Calculated properties

Σ37 (610)[001] symmetric tilt grain boundary in diamond-cubic Ge / r2SCAN (remark: not checked against measurements; may depend on the cell's size) / grain boundary energy 0.606 J/m^2 / excess volume per unit area 0.20 Å
(1 0 -1)/(-3 3 -2) asymmetric GB (θ = 83°) of MoSi2 (C11b) / r2SCAN (remark: not checked against measurements) / grain boundary energy 1.84 J/m^2
Σ33 (118)[1-10] symmetric tilt grain boundary in bcc Mo / r2SCAN (remark: this method missed its lab check) / grain boundary energy 1.986 J/m^2 / excess volume per unit area 0.12 Å
Σ27 (115)[1-10] symmetric tilt grain boundary in CsCl-type IrAl / RPBE (remark: not checked against measurements) / grain boundary energy 1.212 J/m^2